First-principles data

Formula & Space group & Case & Functional & Remark & Result \\
\hline
ordered Ge0.25Si0.75O2 & C2 & ε_[010] = -1.6%, uniaxial & r²SCAN & - & longest O–X distance (X = first-shell neighbor) 1.739 angstrom; ⟨ε_⊥⟩ 0.079 % \\
GeSi2O6 & C222 & - & PBEsol & doubtful & longest O–X distance (X = first-shell neighbor) 1.731 angstrom \\
Mg5ZnO6 & C2/m & -1% biaxial strain in the (001) plane & PBE & - & longest O–X distance (X = first-shell neighbor) 2.170 angstrom; lattice strain Δd/d_0 of the (001) planes 0.642 % \\
sinoite (disilicon dinitride oxide) & - & -1% (001) biaxial strain & PBEsol & - & longest O–X distance (X = first-shell neighbor) 1.629 angstrom; lattice strain Δd/d_0 of the (001) planes 0.173 % \\
vanadium pentoxide (V2O5) & Pmmn & ε_[100] = -1%, uniaxial & LDA & - & longest O–X distance (X = first-shell neighbor) 2.034 angstrom; ⟨ε_⊥⟩ 0.375 % \\
MgZnSn2O6 & Pm & ε_[010] = +0.5%, uniaxial & PBEsol & - & longest O–X distance (X = first-shell neighbor) 2.274 angstrom; ⟨ε_⊥⟩ -0.215 % \\
LaScAl2O6 & Imm2 & at 3 GPa & PBEsol & - & longest O–X distance (X = first-shell neighbor) 2.132 angstrom; volume change -1.449 % \\
Bi2TiAlO6 & Amm2 & - & PBEsol & - & longest O–X distance (X = first-shell neighbor) 2.261 angstrom \\
TiVO4 & Pmc21 & - & PBE & - & longest O–X distance (X = first-shell neighbor) 1.967 angstrom \\
SnSi2O6 & C2 & -2.4% (100) biaxial strain & PBEsol & - & longest O–X distance (X = first-shell neighbor) 1.640 angstrom; lattice strain Δd/d_0 of the (100) planes 1.897 % \\
Li2TeO3 & Cc & -1% biaxial strain in the (100) plane & LDA & - & longest O–X distance (X = first-shell neighbor) 2.152 angstrom; lattice strain Δd/d_0 of the (100) planes 1.093 % \\
scandium tantalate (ScTaO4) & Cmc21 & - & PBE & - & longest O–X distance (X = first-shell neighbor) 2.228 angstrom \\
beta-TaNO & P21/c & ε_[100] = +0.75%, uniaxial & LDA & - & longest O–X distance (X = first-shell neighbor) 2.134 angstrom; ⟨ε_⊥⟩ -0.196 % \\
β-Zn2V2O7 & C2/m & at 12 GPa & PBE & - & longest O–X distance (X = first-shell neighbor) 1.742 angstrom; volume change -12.41 % \\
YNbO4 & P21 & at 6 GPa & PBEsol & - & longest O–X distance (X = first-shell neighbor) 2.340 angstrom; volume change -4.387 % \\
ordered Hf0.25Zr0.75O2 & Amm2 & +3% (001) biaxial strain & PBEsol & - & longest O–X distance (X = first-shell neighbor) 2.676 angstrom; lattice strain Δd/d_0 of the (001) planes -1.052 % \\